Within ωB97X-D3(BJ), the gas-phase abstraction reaction of H atoms with IrH(PF₃)₄ to give Ir(PF₃)₄ and H₂ is found to have a Hirshfeld stockholder charge on the first product's iridium atom of -0.24 e, a bond length d_H-H (new bond in product 2) of 0.76 angstrom and a Mayer bond index for the second product's new H-H bond of 1.00.